DFT results

Formula, Space group, System, Functional, Remark, Specific surface energy [J/m²]
Tl2PbZrS4 (40-1), "C2/c, no. 15", -, r²SCAN, -, 0.27
CsCl-type NiAl (211), -, nonmagnetic calculation, r²SCAN, -, 2.07
SrCuScS3, Cmcm, (011) surface, r²SCAN, -, 0.57
Sr2Pd4P3 (001), "I-4m2, no. 119", -, r²SCAN, -, 1.05
stannite-type Cu2FeGeSe4 (001), -, -, r²SCAN, -, 0.38
C16 Zr2Ni (001), -, nonmagnetic calculation, r²SCAN, -, 1.97
Be2GeSiN4 (100), "Pc, no. 7", -, r2SCAN+rVV10, -, 2.58
Nb5Ga, Cmmm, (100) surface, r²SCAN, -, 2.24
Ba4Ce2In2O11 (121), "Pm, no. 6", -, r²SCAN, may be polar, 0.88
Li3MgAu2, P-3m1, (11-20) surface, r²SCAN, -, 0.75
LuYO2(O2), "P3m1, no. 156", (0001) surface plane, r2SCAN+rVV10, may be polar, 1.37
sodalite-type Ca4Al6O13 (211), -, -, r²SCAN, -, 1.45
BaMg4Ag (101), "Pmma, no. 51", -, r²SCAN, -, 0.66
SrAu2GeSe4 (001), "I222, no. 23", -, r2SCAN+rVV10, -, 0.22
Al5P3Se3 (33-1), "Cm, no. 8", -, r²SCAN, -, 0.78
LaMnSbO6 (11-22), "P312, no. 149", -, r²SCAN, -, 1.21
MgZr5Ru6, Immm, (001) surface, r²SCAN, -, 2.26
orthorhombic LaLuO3 (210), -, -, r²SCAN, -, 1.39
MgPd3Sn (110), "C2/c, no. 15", -, r²SCAN, -, 1.20
MgBeSn2P4 (121), "I-4, no. 82", -, r²SCAN, -, 0.87
Ca2Ni3Si5 (321), "Ibam, no. 72", nonmagnetic calculation, r²SCAN, -, 1.34
PrInO3 perovskite (121), -, -, r²SCAN, -, 1.23
CaRhAs2, Pnma, (201) surface, r2SCAN+rVV10, -, 1.05
La3Bi2Se (10-12), "P-3m1, no. 164", -, r2SCAN+rVV10, -, 0.65